Calculated properties

We ran r²SCAN on a Zn atom (bonded to 4 O; 2.65 Å from the defect) at an O vacancy holding two H (charge +2; as one H on metal and a hydroxyl; the missing O was bonded to 2 In, 1 Ga and 1 Zn; nearest metals Ga at 1.7 Å, Zn at 2.0 Å, In at 2.6 Å, In at 2.9 Å and Ga at 3.1 Å) in amorphous InGaZnO₄ with a low mass density of 5.53 g cm⁻³ (remark: such values missed their lab check; a learned potential made the glass) and found that its electric quadrupole interaction constant C_Q(⁶⁷Zn) is 20.4 MHz and its electric field gradient asymmetry parameter is 0.45.